Computed values

zinc-blende copper(I) chloride(110) surface, 5.6 Å thin film by r2SCAN => surface formation energy 0.03 J/m2
Mg3ZnHg2O6 [C2] by PBEsol => bulk modulus B 113 GPa
GaAlN2 [Pmn21] by PET-OMAD-S (machine-learned potential) => Debye temperature derived from elastic moduli 708.1 K
vanadium(III) oxychloride (VOCl), Se at the Cl position in a sheet, dopant: Se, 25% by r2SCAN (remark: doubtful) => electron work function 5.64 eV
GaAl2Sb2As(100) surface [Imm2], 8.6 Å thin film by r2SCAN => ionization energy 5.19 eV
Sn3PbF8 [Pm-3m] by PBEsol => bulk modulus B 79 GPa
Ge3Si3N8 [P-6] by HSE06@PBE => calculated largest energy gap near the Fermi level 4.744 eV, calculated E_LUMO − E_HOMO 4.744 eV
CuSn4(110) surface [Ccce], 8.3 Å thin film by PBEsol => electron work function 4.11 eV
Sn3TeSSe4, two-dimensional crystal by r2SCAN => mean nearest-neighbour distance 2.697 Å, geometric thickness (center to center of the outermost atoms) 3.474 Å, lattice parameter along the a axis 3.868 Å, cell length b 19.99 Å, average distance d_avg from S to the 3 nearest atoms 2.628 Å, average distance d_avg from Te to the 3 nearest atoms 2.891 Å
CoAuSi2 [Pmn21], (100) surface, 5.3 Å film by PBE => mean nearest-neighbour distance 2.279 Å, separation of the film's two opposite outermost atomic planes 3.744 Å, shortest interatomic distance 2.212 Å
YSc6N7 [R-3m], O at the N position (site 4 of 4), dopant: O, 14.3% by TPSS => density of states N(E) averaged over approximately E_F ± 0.4 eV 0.138 states/eV per atom
rock-salt lanthanum monoselenide(001) surface [Fm-3m], 15.3 Å thin film by PBE+D4 (remark: doubtful: it includes the strain energy of another functional's geometry) => surface formation energy 0.66 J/m2
Mg5ZnO6 [P2/m], neutral Mg vacancy (site 2 of 3), 24-atom cell by PBE+D3(BJ) => total magnetization of the cell 1.999 μ_B, maximum atom-resolved spin moment 0.242 μ_B
Zr4CuHg [P4/mmm] by vdW-DF-cx => density of states N(E) averaged over approximately E_F ± 0.2 eV 0.842 states/eV per atom
Cd2Zn2Se3Te [Cm] by PET-OMAD-S (machine-learned potential) => bulk modulus B 51 GPa
AuSn4, slab model of the (001) surface, approximately 10 Å thick, with Sb on the outermost Sn sites by r2SCAN => electron work function 4.25 eV